{"formula": "monoclinic ordered In0.625Ga0.375Se", "sg": "Pm, #6", "case": "neutral Ga vacancy (V_Ga) (site 1 of 3), supercell size: 32 atoms", "xc": "r2SCAN+D3(BJ)", "remark": "doubtful", "computed largest Eg near the Fermi energy [eV]": 0.391}
{"formula": "RuCo2Cu", "sg": "R3m", "xc": "MS0", "density of electronic states g(E) within roughly 0.4 eV on either side of the Fermi level [states/eV per atom]": 0.875, "spin polarization near EF [%]": -11.10, "largest local magnetic moment (spin contribution) [μ_B]": 1.789}
{"formula": "orthorhombic Nb5Ge(010) surface", "sg": "Cmmm, #65", "case": "6.8-Å-thick slab", "xc": "vdW-DF3-opt1", "workfunction [eV]": 5.07}
{"formula": "stannite ZnCu2SiTe4", "case": "Rh dopant on a Cu site (Rh_Cu), 1 out of 10", "xc": "DFT-PBEsol", "remark": "doubtful", "substitution energy E_sub [eV]": 1.02}
{"formula": "monoclinic ordered AlP0.8As0.2(010) surface", "sg": "Cm, #8", "case": "3.9-Å-thick slab", "xc": "HISS", "computed smallest valence-to-conduction band gap at the same k-point [eV]": 3.379}
{"formula": "rhombohedral FeLa2NaO6", "sg": "R-3, #148", "case": "Mn dopant on a Fe site (Mn_Fe), 1 out of 4", "xc": "DFT-HSE06", "remark": "doubtful: the cell isn't fully relaxed", "computed largest Eg near the Fermi energy [eV]": 2.257, "computed energy gap between occupied and unoccupied states [eV]": 0.311, "total magnetic moment per cell [μ_B]": 13, "largest local magnetic moment (spin contribution) [μ_B]": 2.746}
{"formula": "Pt3ZnPb2", "sg": "Cmcm", "xc": "DFT-HSE06", "enthalpy of formation [eV atom⁻¹]": -0.39}
{"formula": "NaIn2GaI4", "sg": "P2/m", "xc": "DFT-r2SCAN", "length of lattice vector a [Å]": 8.221, "b-axis length [Å]": 4.735, "lattice parameter c [Å]": 8.395}
{"formula": "monoclinic ordered Cd0.2Hg0.8Se0.3S0.5Te0.2", "sg": "C2, #5", "xc": "PET-OMat-S (machine-learned potential)", "energy of mixing ΔE_mix (reference states: CdHg4Se4Te and CdHg4S4Te, both in space group I-4m2) [meV atom⁻¹]": 9.507}
{"formula": "rhombohedral W4C3(11-20) surface", "sg": "R-3m, #166", "case": "4.5-Å-thick slab", "xc": "DFT-PBEsol", "E_surf [J m-2]": 2.86}
{"formula": "Cu3Au-type Ir3Ti(111) surface", "case": "4.4-Å-thick slab", "xc": "optB88-vdW", "E_surf [J m-2]": 2.62}
{"formula": "orthorhombic WV2Si6(001) surface", "sg": "C222, #21", "case": "12.7-Å-thick slab", "xc": "r2SCAN+rVV10", "remark": "doubtful: it includes the strain energy of another functional's geometry", "E_surf [J m-2]": 2.38}
{"formula": "cubic IrRuMnGe(110) surface", "sg": "F-43m, #216", "case": "6.3-Å-thick slab", "xc": "DFT-r2SCAN", "E_surf [J m-2]": 1.88}
{"formula": "tetrataenite (FeNi)", "xc": "WC", "density of electronic states g(E) within roughly 0.4 eV on either side of the Fermi level [states/eV per atom]": 0.752, "spin polarization near EF [%]": -34.54, "largest local magnetic moment (spin contribution) [μ_B]": 2.634, "observed": "Fe0.5Ni0.5 (alloy, Fm-3m): ordered moment = 2.54 μB (single crystal, for Fe, 300 K, disordered, neutron scattering)"}
{"formula": "orthorhombic Ag3SeF2", "sg": "Immm, #71", "xc": "DFT-PBEsol", "density of electronic states g(E) within roughly 0.4 eV on either side of the Fermi level [states/eV per atom]": 0.233}
{"formula": "cubic WLuBa2O6", "sg": "Fm-3m, #225", "case": "Y dopant on a Lu site (Y_Lu), 1 out of 4", "xc": "DFT-PBEsol", "density of electronic states g(E) within roughly 0.4 eV on either side of the Fermi level [states/eV per atom]": 0.285}